compound; space group; theory; bulk elastic modulus [GPa]
WRu5Si4; P4/mmm, tetragonal; DFT-r2SCAN; 292